First-principles data

compound, space group, system, method, theoretical minimum direct band gap [eV]
InScN₂, Pmn2₁, +2.4% uniaxial strain along [001], WC, 1.474